Within r2SCAN+rVV10, ZrSe3 (zirconium triselenide) in P21/m is found to have an out-of-plane distance between a layer's outermost nuclei of 6.21 angstrom, a center-to-center distance between adjacent layers in the bulk of 9.41 angstrom and a shortest interlayer contact distance d_min of 3.88 angstrom.
The V_In defect in luzonite-type In0.75Ga0.25As in P-43m (in the growth that favours it most) was studied in r2SCAN+rVV10 with HSE06 band edges (remark: further charges may be stable), where its formation energy (EF = Eg/2) equals 2.37 eV.